Calculated properties

With EAM (force field), we obtain for Co2NiAg (I4/mmm) a softest optical mode frequency at q = 0 (negative if unstable) of 138.6 cm⁻¹.
With SCAN, we obtain for a sheet of WTe2 a softest optical mode frequency at q = 0 (negative if unstable) of 122.3 cm⁻¹.
With MACE-MPA-0 (machine-learned potential), we obtain for GeSi2 (P-3m1) (+3.6% biaxial strain in the (0001) plane) a softest optical mode frequency at q = 0 (negative if unstable) of 80.84 cm⁻¹.
Calculations on 1T-TiSe2 (P-3m1, #164) (at 4.5 GPa) with optB88-vdW yield a softest optical mode frequency at q = 0 (negative if unstable) of 144.5 cm⁻¹.
Calculations on Ga3PAs2 (Imm2, #44) (-1.5% uniaxial strain along [001]) with GFN1-xTB (tight binding) yield a softest optical mode frequency at q = 0 (negative if unstable) of 64.67 cm⁻¹.
With PBE, we obtain for L12 PtNi3 (Pm-3m) (at 6 GPa) a softest optical mode frequency at q = 0 (negative if unstable) of 158.6 cm⁻¹.
Calculations on a 2D form of ordered W0.5Mo0.5Se2 (+0.75% uniaxial strain in its plane, at right angles to a shortest lattice vector) with GFN1-xTB (tight binding) yield a softest optical mode frequency at q = 0 (negative if unstable) of 88.21 cm⁻¹.
With PBE+D3(BJ), we obtain for InTe (P63/mmc, #194) (+0.8% uniaxial strain along [11-20]) a softest optical mode frequency at q = 0 (negative if unstable) of 16.79 cm⁻¹.
Calculations on SrPtSb (P-6m2) (on the lattice of BaPtSb) with PBEsol yield a softest optical mode frequency at q = 0 (negative if unstable) of 51.40 cm⁻¹.
With LDA, we obtain for CdZnSSe (P3m1) (-1.6% uniaxial strain along [0001]) a softest optical mode frequency at q = 0 (negative if unstable) of 42.30 cm⁻¹.
With PBEsol, we obtain for VAl (P-6m2) a softest optical mode frequency at q = 0 (negative if unstable) of 202.8 cm⁻¹.
With r²SCAN, we obtain for TaV2 Laves phase (Fd-3m, #227) (+3.6% biaxial strain in the (001) plane) a softest optical mode frequency at q = 0 (negative if unstable) of 119.6 cm⁻¹.
With PBE+D3(BJ), we obtain for ordered GaTe0.5Se0.5 (P-6m2, #187) (at 3 GPa) a softest optical mode frequency at q = 0 (negative if unstable) of 33.99 cm⁻¹.
With MACE-MPA-0 (machine-learned potential), we obtain for LaAlGa2O6 (R3, #146) a softest optical mode frequency at q = 0 (negative if unstable) of 111.3 cm⁻¹.
Calculations on LiHfZr2 (Pmm2, #25) with MACE-MPA-0 (machine-learned potential) yield a softest optical mode frequency at q = 0 (negative if unstable) of 33.80 cm⁻¹.
Calculations on Cs2La2Sb2O (Imm2, #44) with MACE-MPA-0 (machine-learned potential) yield a softest optical mode frequency at q = 0 (negative if unstable) of -158.7 cm⁻¹.